When an O atom (bonded to 1 In, 1 Ga and 1 Zn; 2.83 Å from the defect) at interstitial H (charge +1; as a hydroxyl; nearest metals Ga at 2.3 Å, Ga at 2.4 Å, Zn at 2.6 Å, Zn at 2.6 Å and Ga at 2.9 Å) in a-InGaZnO4 is calculated with r2SCAN (remark: such values missed their lab check; a learned potential made the glass), the quadrupole coupling C_Q of ¹⁷O is 3.99 MHz and the field-gradient asymmetry η is 0.73.